Calculated properties

Q: What does DFT-PBE give for MnP-type VAs (+1% biaxial strain in the (010) plane)?
A: The density of states within about 0.2 eV of the Fermi level is 0.622 states/eV per atom, the energy relative to the unstrained cell is 2.390 meV/atom and the mean in-plane stress, positive in tension is 2.550 GPa.

Q: What does vdW-DF give for GeTiO3 (No. 99)?
A: The volume is 13.8 Å³ per atom.

Q: What does MACE-MPA-0 (machine-learned potential) give for ZrGeSi2O8 (No. 143) (remark: without LO-TO splitting)?
A: The highest zone-center phonon is 1066 cm⁻¹.

Task: estimate the PET-OMAD-S (machine-learned potential) result for SnSi5C2Ge4 (No. 6).
Answer: formation energy 0.23 eV per atom

Task: estimate the PET-OMat-S (machine-learned potential) result for AlInB2N4 (No. 156).
Answer: lowest optical phonon at the zone centre (negative if imaginary) 46.39 cm⁻¹

Task: estimate the DFT-PBEsol result for AlGaIn6N8 (No. 156).
Answer: lattice constant a 6.866 Å, lattice constant c 5.568 Å, density 6.556 g/cm³, mean distance to the nearest neighbour 2.006 Å, shortest distance from In to its first shell of neighbours 2.127 Å and longest distance from In to its first shell of neighbours 2.173 Å

Q: What does RPBE give for WN (No. 186)?
A: The density of states within about 0.2 eV of the Fermi level is 0.670 states/eV per atom and the mean Fermi velocity is 4.041 10⁵ m/s.

As measured, NbYO4 (C2/c) at ambient pressure has a density of 5.52 g/cm³.
Q: What does DFT-PBEsol give for NbYO4 (No. 115) (at 4 GPa)?
A: The lattice constant a is 3.536 Å, the lattice constant c is 5.291 Å, the density is 6.172 g/cm³, the mean distance to the nearest neighbour is 2.085 Å, the shortest distance from O to its first shell of neighbours is 2.012 Å and the longest distance from O to its first shell of neighbours is 2.540 Å.

Task: estimate the DFT-PBE result for SnHf2C MAX phase (No. 194).
Answer: calculated band gap 0.00 eV

Task: estimate the DFT (r2SCAN) result for In6P5As (C222).
Answer: hole mass (harmonic mean over directions) 0.144 m_e

Task: estimate the HSE06@PBE result for CaCH2O3Cl (C2/m).
Answer: calculated smallest direct gap 5.305 eV

Q: What does r2SCAN+D3(BJ) give for Sb4SeTe5 (No. 1) (+0.5% biaxial strain in the (010) plane)?
A: The lattice constant a is 4.259 Å, the lattice constant b is 7.315 Å, the lattice constant c is 10.57 Å, the density is 6.249 g/cm³, the mean distance to the nearest neighbour is 2.953 Å and the shortest distance from Se to its first shell of neighbours is 2.753 Å.

Q: What does DFT-PBEsol give for Mn2LaNaO6 (No. 123) (-1.6% uniaxial strain along [110]) (remark: not the ground state)?
A: The magnetic moment is 0.60 μB per atom.

Q: What does revPBE give for ScYN2 (No. 123) (remark: doubtful: it includes the strain energy of another functional's geometry)?
A: The formation energy is -1.56 eV per atom.

Task: estimate the vdW-DF-C09 result for Co3LiO6 (No. 12) (-1% biaxial strain in the (001) plane).
Answer: magnetic moment 0.20 μB per atom

Task: estimate the DFT-PBEsol result for La2NCl3 (No. 72) (+1% biaxial strain in the (001) plane, other dimensions held).
Answer: mean distance to the nearest neighbour 2.628 Å, shortest distance from Cl to its first shell of neighbours 2.877 Å and longest distance from Cl to its first shell of neighbours 3.799 Å

Q: What does SCAN give for Al4TiCo2 (No. 8) (-0.75% uniaxial strain along [001])?
A: The density of states within about 0.2 eV of the Fermi level is 0.541 states/eV per atom.

Task: estimate the PET-OMat-S (machine-learned potential) result for a two-dimensional structure of SnZrS2Se2 (-2% uniaxial strain along a shortest lattice vector).
Answer: energy relative to the unstrained cell 3.146 meV/atom and uniaxial stress, positive in tension -1.245 N/m

Q: What does HSE06@PBE give for PtSn2S3Se3 (No. 8) (+2.4% biaxial strain in the (001) plane, other dimensions held)?
A: The calculated smallest direct gap is 1.733 eV.

Task: estimate the EAM (force field) result for B11 AgTi (-0.8% biaxial strain in the (110) plane).
Answer: energy relative to the unstrained cell 0.547 meV/atom and mean in-plane stress, positive in tension -0.608 GPa

Experimentally, MgSe (zinc blende, F-43m) has a band gap of 4.05 eV (300 K).
Task: estimate the DFT-PBE result for rock-salt MgSe (No. 225).
Answer: calculated smallest direct gap 2.401 eV

Q: What does rigid-ion Morse (force field) give for NiMn2O3 (No. 164)?
A: The volume is 10.3 Å³ per atom.

Task: estimate the DFT (LDA) result for wurtzite InP (P63mc).
Answer: energy relative to the R-3m structure -88.94 meV/atom

Task: estimate the SCAN result for Al3GaS6 (No. 146).
Answer: hole mass (harmonic mean over directions) 0.668 m_e